SrMgTi2O6 in Fm-3m, No. 225
functional: r²SCAN
remark: doubtful: the cell and its end members may not have kept one structure
mixing energy relative to SrTiO3 and MgTiO3 in the Pm-3m structure: 8.157 meV atom⁻¹